{"compound": "MgRu", "space_group": "P63/mmc", "method": "DFT-r2SCAN", "average volume per atom [Å3/atom]": 16.5}
{"compound": "GeTc2O6", "space_group": "P-31m", "method": "DFT-r2SCAN", "formation energy [eV/atom]": -1.66}
{"compound": "lutetium beryllium silicide (Lu3Be2Si3)", "space_group": "Cmcm", "method": "DFT-PBEsol", "theoretical E_gap [eV]": 0.00}
{"compound": "B2O2S", "space_group": "R32", "method": "DFT-HSE06", "theoretical E_gap [eV]": 4.82}
{"compound": "strontium yttrium aluminum oxide (Sr2YAlO5)", "space_group": "C2/m", "method": "DFT-r2SCAN", "theoretical E_g (direct) [eV]": 4.21}
{"compound": "tetragonal LiErO2", "method": "DFT-HSE06", "remark": "4f levels left out", "theoretical E_gap [eV]": 5.84}
{"compound": "S2N2", "space_group": "P2_1/c", "method": "HSE06+D3", "formation energy [eV/atom]": 0.74, "experimental value": "formation enthalpy = 460 kJ/mol for S4N4 (monoclinic, 298 K)"}
{"compound": "Y2TiAl", "space_group": "P4/nmm", "method": "DFT-r2SCAN", "average volume per atom [Å3/atom]": 25.8}
{"compound": "indium molybdenum oxide (In3MoO6)", "space_group": "Ibca", "method": "r2SCAN+U", "magnetic moment [μ_B/atom]": 0.00}
{"compound": "Ag2AlBO4", "space_group": "P2_1/c", "method": "DFT-r2SCAN", "magnetic moment [μ_B/atom]": 0.00}
{"compound": "Ba2HfReN5", "space_group": "Pnma", "method": "DFT-r2SCAN", "ε_s": 30.1}
{"compound": "lanthanum copper iron oxide (La2CuFeO6)", "space_group": "P2_1/c", "method": "DFT-HSE06", "average volume per atom [Å3/atom]": 11.8}
{"compound": "lanthanum magnesium nitride (La2Mg3N4)", "space_group": "I4/mmm", "method": "DFT-r2SCAN", "magnetic moment [μ_B/atom]": 0.00}
{"compound": "sodium tin osmium oxide (Na2SnOsO6)", "space_group": "P-1", "method": "DFT-r2SCAN", "modulus of rigidity [GPa]": 38, "modulus of elasticity [GPa]": 98}
{"compound": "ZrTi2Ru intermetallic", "space_group": "F-43m", "method": "DFT-r2SCAN", "average volume per atom [Å3/atom]": 17.2}
{"compound": "Ga5Ge3", "space_group": "P2/m", "system": "no spin", "method": "DFT-r2SCAN", "average volume per atom [Å3/atom]": 21.4}
{"compound": "Mg2MoSe3", "space_group": "P-1", "method": "r2SCAN+rVV10", "formation energy [eV/atom]": -1.14}
{"compound": "copper nickel chloride (Cu2NiCl6)", "space_group": "C2/m", "system": "(20-1) surface", "method": "r2SCAN+U", "surface energy [J m⁻²]": 0.09}
{"compound": "ruthenium antimonide (RuSb2)", "space_group": "Pa-3", "method": "r2SCAN+rVV10", "magnetic moment [μ_B/atom]": 0.00}
{"compound": "CoTi2Se4", "space_group": "C2/m", "method": "DFT-PBEsol", "modulus of rigidity [GPa]": 59, "modulus of elasticity [GPa]": 144}
{"compound": "calcium silver selenide (CaAgSe2)", "space_group": "P1", "method": "DFT-r2SCAN", "average volume per atom [Å3/atom]": 24.2}
{"compound": "alpha-SnO", "method": "r2SCAN+rVV10", "bulk modulus B [GPa]": 47, "experimental value": "bulk modulus = 35 GPa"}
{"compound": "copper zirconium nitride (CuZr2N3)", "space_group": "R3m", "system": "(01-18) surface", "method": "DFT-r2SCAN", "surface energy [J m⁻²]": 1.41}
{"compound": "scandium gallium titanium oxide (Sc2GaTiO6)", "space_group": "R3", "method": "r2SCAN+U", "average volume per atom [Å3/atom]": 10.9}